First-principles data

1. CaMg7Zn5 [Imm2]: r2SCAN absorptive part of the interband relative permittivity at 0.5 eV 140, absorptive part of the interband relative permittivity at 0.75 eV 75, absorptive part of the interband relative permittivity at 1 eV 53, absorptive part of the interband relative permittivity at 1.25 eV 50, absorptive part of the interband relative permittivity at 1.5 eV 37, absorptive part of the interband relative permittivity at 2 eV 21
2. Cu6Au5Ga [Cmmm]: r2SCAN absorptive part of the interband relative permittivity at 0.5 eV 89, absorptive part of the interband relative permittivity at 0.75 eV 35, absorptive part of the interband relative permittivity at 1 eV 17, absorptive part of the interband relative permittivity at 1.25 eV 7.9, absorptive part of the interband relative permittivity at 1.5 eV 4.7, absorptive part of the interband relative permittivity at 2 eV 5.3
3. AuF [P21/m]: r2SCAN+rVV10 absorptive part of the interband relative permittivity at 3 eV 11, absorptive part of the interband relative permittivity at 5 eV 3.5
4. Mg5Pd2Au [Pbam]: r2SCAN absorptive part of the interband relative permittivity at 0.5 eV 140, absorptive part of the interband relative permittivity at 0.75 eV 64, absorptive part of the interband relative permittivity at 1 eV 33, absorptive part of the interband relative permittivity at 1.25 eV 20, absorptive part of the interband relative permittivity at 1.5 eV 15, absorptive part of the interband relative permittivity at 2 eV 11
5. Ta2PtSe4S2 [C2/m]: r2SCAN+rVV10 absorptive part of the interband relative permittivity at 3 eV 8.8, absorptive part of the interband relative permittivity at 5 eV 11
6. Hf5ZnIn4 [P4/mmm]: r2SCAN absorptive part of the interband relative permittivity at 3 eV 16, absorptive part of the interband relative permittivity at 5 eV 11
7. Pd9Si2Sb [P4/mmm]: r2SCAN absorptive part of the interband relative permittivity at 3 eV 14, absorptive part of the interband relative permittivity at 5 eV 6.9
8. MnFe2Co [I4/mmm]: r2SCAN absorptive part of the interband relative permittivity at 0.5 eV 17, absorptive part of the interband relative permittivity at 0.75 eV 19, absorptive part of the interband relative permittivity at 1 eV 25, absorptive part of the interband relative permittivity at 1.25 eV 28, absorptive part of the interband relative permittivity at 1.5 eV 34, absorptive part of the interband relative permittivity at 2 eV 30
9. ScHfIrAu [P4mm]: r2SCAN absorptive part of the interband relative permittivity at 3 eV 7.8, absorptive part of the interband relative permittivity at 5 eV 14
10. La3CuZn2 [Cmmm]: r2SCAN absorptive part of the interband relative permittivity at 0.5 eV 63, absorptive part of the interband relative permittivity at 0.75 eV 30, absorptive part of the interband relative permittivity at 1 eV 26, absorptive part of the interband relative permittivity at 1.25 eV 29, absorptive part of the interband relative permittivity at 1.5 eV 26, absorptive part of the interband relative permittivity at 2 eV 20
11. BaZn2InSn [P4/nmm]: r2SCAN absorptive part of the interband relative permittivity at 3 eV 17, absorptive part of the interband relative permittivity at 5 eV 5.1
12. Ca3RhN3 [Cmcm]: r2SCAN absorptive part of the interband relative permittivity at 0.5 eV 3.8, absorptive part of the interband relative permittivity at 0.75 eV 2.9, absorptive part of the interband relative permittivity at 1 eV 2.1, absorptive part of the interband relative permittivity at 1.25 eV 2.6, absorptive part of the interband relative permittivity at 1.5 eV 2.9, absorptive part of the interband relative permittivity at 2 eV 4.3
13. HfTiSi2As2 [P4mm]: r2SCAN absorptive part of the interband relative permittivity at 3 eV 22, absorptive part of the interband relative permittivity at 5 eV 15
14. Y2Ir7B3 [P6/mmm]: r2SCAN absorptive part of the interband relative permittivity at 0.5 eV 56, absorptive part of the interband relative permittivity at 0.75 eV 47, absorptive part of the interband relative permittivity at 1 eV 40, absorptive part of the interband relative permittivity at 1.25 eV 34, absorptive part of the interband relative permittivity at 1.5 eV 27, absorptive part of the interband relative permittivity at 2 eV 24
15. Co4Rh5 [I4/mmm]: r2SCAN absorptive part of the interband relative permittivity at 0.5 eV 169, absorptive part of the interband relative permittivity at 0.75 eV 89, absorptive part of the interband relative permittivity at 1 eV 60, absorptive part of the interband relative permittivity at 1.25 eV 46, absorptive part of the interband relative permittivity at 1.5 eV 41, absorptive part of the interband relative permittivity at 2 eV 26
16. CaCu2P2 [I4/mmm]: r2SCAN absorptive part of the interband relative permittivity at 3 eV 15, absorptive part of the interband relative permittivity at 5 eV 8.0
17. Y4AuGa3 [Pmm2]: r2SCAN absorptive part of the interband relative permittivity at 3 eV 8.3, absorptive part of the interband relative permittivity at 5 eV 9.8
18. Ca2RuAl3 [P6_3/mmc]: r2SCAN absorptive part of the interband relative permittivity at 3 eV 13, absorptive part of the interband relative permittivity at 5 eV 5.0
19. LiRh2Ge [Fm-3m]: r2SCAN absorptive part of the interband relative permittivity at 3 eV 9.9, absorptive part of the interband relative permittivity at 5 eV 6.9
20. ThVB4 [Cmmm]: r2SCAN absorptive part of the interband relative permittivity at 0.5 eV 39, absorptive part of the interband relative permittivity at 0.75 eV 36, absorptive part of the interband relative permittivity at 1 eV 24, absorptive part of the interband relative permittivity at 1.25 eV 25, absorptive part of the interband relative permittivity at 1.5 eV 18, absorptive part of the interband relative permittivity at 2 eV 15
21. Ti4CuZnN2 [P-6m2]: r2SCAN absorptive part of the interband relative permittivity at 0.5 eV 47, absorptive part of the interband relative permittivity at 0.75 eV 46, absorptive part of the interband relative permittivity at 1 eV 43, absorptive part of the interband relative permittivity at 1.25 eV 28, absorptive part of the interband relative permittivity at 1.5 eV 20, absorptive part of the interband relative permittivity at 2 eV 16
22. SrPdAg3 [P2_1/m]: r2SCAN absorptive part of the interband relative permittivity at 0.5 eV 72, absorptive part of the interband relative permittivity at 0.75 eV 46, absorptive part of the interband relative permittivity at 1 eV 40, absorptive part of the interband relative permittivity at 1.25 eV 25, absorptive part of the interband relative permittivity at 1.5 eV 17, absorptive part of the interband relative permittivity at 2 eV 8.3
23. PtAu2Al6 [Immm]: r2SCAN absorptive part of the interband relative permittivity at 0.5 eV 37, absorptive part of the interband relative permittivity at 0.75 eV 31, absorptive part of the interband relative permittivity at 1 eV 12, absorptive part of the interband relative permittivity at 1.25 eV 5.9, absorptive part of the interband relative permittivity at 1.5 eV 3.7, absorptive part of the interband relative permittivity at 2 eV 1.9
24. Ba3Ga2SnSi [Imm2]: r2SCAN absorptive part of the interband relative permittivity at 3 eV 13, absorptive part of the interband relative permittivity at 5 eV 6.2
25. LaRu2As2 [I4/mmm]: r2SCAN absorptive part of the interband relative permittivity at 0.5 eV 18, absorptive part of the interband relative permittivity at 0.75 eV 17, absorptive part of the interband relative permittivity at 1 eV 15, absorptive part of the interband relative permittivity at 1.25 eV 13, absorptive part of the interband relative permittivity at 1.5 eV 15, absorptive part of the interband relative permittivity at 2 eV 15
26. YMg2Au4Sn [R-3m]: r2SCAN absorptive part of the interband relative permittivity at 0.5 eV 52, absorptive part of the interband relative permittivity at 0.75 eV 45, absorptive part of the interband relative permittivity at 1 eV 46, absorptive part of the interband relative permittivity at 1.25 eV 39, absorptive part of the interband relative permittivity at 1.5 eV 23, absorptive part of the interband relative permittivity at 2 eV 21
27. Nb4W3Mo [Pmmm]: r2SCAN absorptive part of the interband relative permittivity at 0.5 eV 47, absorptive part of the interband relative permittivity at 0.75 eV 29, absorptive part of the interband relative permittivity at 1 eV 25, absorptive part of the interband relative permittivity at 1.25 eV 24, absorptive part of the interband relative permittivity at 1.5 eV 26, absorptive part of the interband relative permittivity at 2 eV 18
28. HfPd8Sb2 [Immm]: r2SCAN absorptive part of the interband relative permittivity at 3 eV 14, absorptive part of the interband relative permittivity at 5 eV 8.4
29. Zr2Ni3PtSi4 [P-4m2]: r2SCAN absorptive part of the interband relative permittivity at 3 eV 17, absorptive part of the interband relative permittivity at 5 eV 9.3
30. WFeRu2 [P4/mmm]: r2SCAN absorptive part of the interband relative permittivity at 3 eV 32, absorptive part of the interband relative permittivity at 5 eV 11
31. Sc4IrPd2Zn [R-3m]: r2SCAN absorptive part of the interband relative permittivity at 3 eV 6.7, absorptive part of the interband relative permittivity at 5 eV 11
32. CuHTe [P-1]: r2SCAN+rVV10 absorptive part of the interband relative permittivity at 3 eV 2.5, absorptive part of the interband relative permittivity at 5 eV 11